First-principles data

According to r2SCAN ΔSCF, Cl on S's site next to a vacancy of Zn in zinc-blende ZnS (F-43m) (charge -1, atom: Zn with 3 S at 2.30 to 2.32 Å and 1 Cl at 2.44 Å, 2.4 Å from the defect) (remark: such values missed their lab check, which had only other elements) has a Zn 2p core-level shift relative to the perfect crystal of 0.03 eV, an initial-state contribution to the Zn 2p core-level shift relative to the perfect crystal of -0.11 eV and a final-state contribution to the Zn 2p core-level shift relative to the perfect crystal of 0.14 eV.
According to LAK ΔSCF on r2SCAN geometries, a Zn atom (neighbours O at 1.90, 2.03, 2.06 and 2.20 Å; H at 1.73 Å; nearest metal Zn at 2.93 Å; 1.73 Å from the defect) at interstitial H (charge -1; as H on metal; nearest metals Zn at 1.7 Å, Zn at 1.9 Å, In at 2.3 Å, Ga at 2.4 Å and Zn at 3.1 Å) in amorphous 5:1:3 indium-gallium-zinc oxide (remark: not checked against measurements; a learned potential made the glass; usually not the lowest form at this charge; without the cell's charged background, about 0.2 eV higher per unit of positive charge) has a Zn 2p core-level binding energy shift relative to the Zn average in the defect-free film of 0.07 eV.
At the HSE06 ΔSCF on r2SCAN geometries level, Al on Zn's site next to N on Se's site in zinc-blende ZnSe (F-43m) (charge 0, atom: Zn with 1 N at 2.02 Å and 3 Se at 2.53 to 2.55 Å, 2.0 Å from the defect) (remark: such values missed their lab check, which had only other elements) shows a Zn 2p core-level shift relative to the perfect crystal of -0.12 eV.
At the r2SCAN ΔSCF level, a Zn atom (with a share of the trapped electrons; neighbours O at 1.99, 1.99 and 2.00 Å; nearest metal Ga at 2.38 Å; 2.64 Å from the defect) at an O vacancy holding one H (charge -1; as H on metal; the missing O was bonded to 1 Ga and 3 Zn; nearest metals Ga at 1.7 Å, Zn at 1.8 Å, Zn at 2.3 Å, Zn at 2.6 Å and Zn at 3.1 Å) in amorphous Ga-Zn-O with Ga:Zn = 1:5 (remark: not checked against measurements; a learned potential made the glass; it may ionize in a larger cell; metals trap two of the electrons, and in HSE06 such forms are almost never as stable as charge +1; without the cell's charged background, about 0.2 eV higher per unit of positive charge) shows a Zn 2p core-level binding energy shift relative to the Zn average in the defect-free film of -0.51 eV.
At the LAK ΔSCF on r2SCAN geometries level, a Zn atom (neighbours O at 1.86, 2.02, 2.16 and 2.18 Å; nearest metal Zn at 2.87 Å; 2.42 Å from the defect) at an O vacancy (charge +2; the missing O was bonded to 1 Ga and 2 Zn; nearest metals Zn at 1.9 Å, Ga at 2.4 Å, Zn at 2.4 Å, Ga at 2.7 Å and Zn at 2.8 Å) in amorphous Ga-Zn oxide (Ga:Zn = 1:1) (remark: not checked against measurements; a learned potential made the glass; without the cell's charged background, about 0.2 eV higher per unit of positive charge) shows a Zn 2p core-level binding energy shift relative to the Zn average in the defect-free film of 0.76 eV.
At the r2SCAN ΔSCF level, a Zn atom (neighbours O at 1.85, 1.86, 2.06 and 2.41 Å; nearest metal In at 2.87 Å; 2.63 Å from the defect) at an O vacancy (charge +2; the missing O was bonded to 2 In and 2 Zn; nearest metals Zn at 2.2 Å, In at 2.5 Å, Zn at 2.6 Å, In at 2.7 Å and Zn at 3.6 Å) in amorphous 3:1:1 indium-gallium-zinc oxide (remark: not checked against measurements; a learned potential made the glass; without the cell's charged background, about 0.2 eV higher per unit of positive charge) shows a Zn 2p core-level binding energy shift relative to the Zn average in the defect-free film of 0.89 eV.
At the r2SCAN ΔSCF level, a Zn atom (with a share of the trapped electrons; neighbours O at 2.05, 2.07 and 2.12 Å; nearest metal Zn at 2.38 Å; 1.41 Å from the defect) at an O vacancy with one H 4.0 Å away (charge -1; as H on metal; the missing O was bonded to 1 Ga and 2 Zn; the metals nearest to the vacant site are Zn at 1.4 Å, Zn at 1.7 Å, Ga at 2.1 Å, Ga at 3.1 Å and Zn at 3.2 Å) in amorphous Ga-Zn-O with Ga:Zn = 1:2 (remark: not checked against measurements; a learned potential made the glass; metals trap two of the electrons, and in HSE06 such forms are almost never as stable as charge +1; without the cell's charged background, about 0.2 eV higher per unit of positive charge) shows a Zn 2p core-level binding energy shift relative to the Zn average in the defect-free film of -0.07 eV.
At the HSE06 ΔSCF on r2SCAN geometries level, a Zn atom (neighbours O at 1.95, 1.96, 1.97 and 2.05 Å; nearest metal Zn at 3.03 Å) in amorphous In-Zn-O with In:Zn = 1:1 (undefected host, quenched structure no. 7) (remark: not checked against measurements; a learned potential made the glass) shows a Zn 2p core-level binding energy shift relative to the Zn average in the defect-free film of -0.02 eV.
According to HSE06 ΔSCF on r2SCAN geometries, the nearest metal to an H on metal at an O vacancy holding two H (charge 0) in amorphous In-Zn-O with In:Zn = 1:5 (remark: not checked against measurements; a learned potential made the glass) has a mean Zn 2p core-level binding-energy shift over 10 Zn sites (relative to the Zn mean in the defect-free film) of 0.25 eV, a Zn 2p BE shift vs. the defect-free film's Zn mean (lowest of 10 Zn sites) of -0.23 eV, a highest zinc 2p binding-energy shift among the 10 sites occupied by zinc, with that element's mean in the defect-free film taken as zero of 0.99 eV and a 1σ scatter in ΔEB(Zn 2p) over 10 sites where the atom is Zn of 0.36 eV.
According to r2SCAN ΔSCF, a Zn atom (with a share of the trapped electrons; neighbours O at 1.98, 1.98 and 2.18 Å; nearest metal In at 2.58 Å; 1.77 Å from the defect) at an O vacancy (charge 0; the missing O was bonded to 3 In and 1 Zn; nearest metals Zn at 1.8 Å, In at 1.8 Å, In at 2.5 Å, In at 2.7 Å and Zn at 3.8 Å) in amorphous In-Zn oxide (In:Zn = 2:1) (remark: not checked against measurements; a learned potential made the glass) has a Zn 2p core-level binding energy shift relative to the Zn average in the defect-free film of 0.12 eV.
According to r2SCAN ΔSCF, a Zn atom (neighbours O at 1.95, 1.99 and 2.19 Å; H at 1.57 Å; nearest metal Ga at 2.84 Å; 1.57 Å from the defect) at an O vacancy holding one H (charge -1; as H on metal; the missing O was bonded to 2 Ga and 1 Zn; nearest metals Ga at 1.5 Å, Ga at 1.6 Å, Zn at 2.0 Å, Ga at 3.5 Å and Zn at 3.5 Å) in amorphous 1:3:2 indium-gallium-zinc oxide (remark: not checked against measurements; a learned potential made the glass; metals trap two of the electrons, and in HSE06 such forms are almost never as stable as charge +1; without the cell's charged background, about 0.2 eV higher per unit of positive charge) has a Zn 2p core-level binding energy shift relative to the Zn average in the defect-free film of -0.06 eV.
According to HSE06 ΔSCF on r2SCAN geometries, a Zn atom (neighbours O at 2.03, 2.03, 2.05 and 2.15 Å; H at 1.76 Å; nearest metal Zn at 2.75 Å; 1.76 Å from the defect) at interstitial H (charge -1; as H on metal; nearest metals Zn at 1.8 Å, Zn at 1.8 Å, Zn at 2.5 Å, Zn at 2.7 Å and In at 3.0 Å) in amorphous 1:1:2 indium-gallium-zinc oxide (remark: not checked against measurements; a learned potential made the glass; usually not the lowest form at this charge; without the cell's charged background, about 0.2 eV higher per unit of positive charge) has a Zn 2p core-level binding energy shift relative to the Zn average in the defect-free film of -0.28 eV.
At the LAK ΔSCF on r2SCAN geometries level, a Zn atom (neighbours O at 1.95, 1.98, 1.99 and 2.07 Å; nearest metal Zn at 2.81 Å; 2.43 Å from the defect) at interstitial H (charge +1; as a hydroxyl; nearest metals Zn at 2.4 Å, Zn at 2.4 Å, Zn at 2.6 Å, In at 2.6 Å and In at 2.9 Å) in amorphous In-Zn-O with In:Zn = 1:3 (remark: not checked against measurements; a learned potential made the glass; without the cell's charged background, about 0.2 eV higher per unit of positive charge) shows a Zn 2p core-level binding energy shift relative to the Zn average in the defect-free film of 0.03 eV.
At the r2SCAN ΔSCF level, a Zn atom (with a share of the trapped electrons; neighbours O at 1.87, 1.89 and 1.89 Å; nearest metal Zn at 2.91 Å; 2.4 Å from the defect) at an O vacancy (charge 0; the missing O was bonded to 2 In and 2 Zn; nearest metals In at 1.5 Å, Zn at 1.9 Å, Zn at 2.4 Å, In at 2.5 Å and Zn at 2.9 Å) in amorphous In-Zn-O with In:Zn = 1:2 (remark: not checked against measurements; a learned potential made the glass; includes a lasting rearrangement of the glass) shows a Zn 2p core-level binding energy shift relative to the Zn average in the defect-free film of 0.19 eV.
At the PBEsol ΔSCF on HSE06 geometries level, a Zn atom (bonded to 4 O at 1.94 to 2.14 Å; 2.8 Å from the defect's centre; 0.4 Å into the amorphous InGaZn4O7 from the interface) at an O vacancy with added F (charge +1; 1.0 Å into the amorphous InGaZn4O7 from the interface) in a stack of amorphous Al2O3 on amorphous InGaZn4O7 (remark: atoms' shifts narrowly missed their lab check; one small model of the interface; includes a wider rearrangement of the stack) shows a Zn 2p BE shift (reference: mean peak position inside the amorphous InGaZn4O7, defect absent) of 1.06 eV, an initial-state contribution to the Zn 2p core-level shift relative to the mean line position inside defect-free amorphous InGaZn4O7 of 0.91 eV and a final-state relaxation component of the zinc 2p photoemission shift from the average line inside the amorphous InGaZn4O7 before the defect is introduced of 0.15 eV.
At the r2SCAN ΔSCF level, a Zn atom (neighbours O at 1.98, 2.02 and 2.07 Å; H at 1.67 Å; nearest metal Zn at 2.66 Å; 1.67 Å from the defect) at interstitial H (charge -1; as H on metal; nearest metals Zn at 1.7 Å, Zn at 1.7 Å, In at 3.2 Å, In at 3.2 Å and Zn at 3.5 Å) in amorphous 2:1:2 indium-gallium-zinc oxide (remark: not checked against measurements; a learned potential made the glass; usually not the lowest form at this charge; without the cell's charged background, about 0.2 eV higher per unit of positive charge) shows a Zn 2p core-level binding energy shift relative to the Zn average in the defect-free film of 0.04 eV.